Simulation summary

Crystal, Symmetry, Case, Method, Theoretical Eg [eV]
InSbS4, No. 10, "sheet, 1L", HSE06, 1.35
CuNb2CS2(11-20), No. 156, 5.0 Å thick, HSE06, 0.00
In2BiSbTe6, No. 6, -, HSE06+D3, 0.39
ordered Hg0.4Zn0.6S0.8Se0.2, No. 8, -, HSE06, 1.64
ordered Ba0.5Sr0.5Ca2P2, No. 12, -, HSE06, 2.26
Ti-Rh compound TiRh2, No. 62, -, HSE12s, 0.00
CaLa4Au5, -, "(110) film, about 10 Å thick ({110} on the underlying cubic axes), with Sr for the outermost Ca", HSE06, 0.00
ScZrTaO6 (scandium zirconium tantalum oxide), No. 102, "(100)-oriented surface, 7.2 Å thick", HISS+SOC, 5.86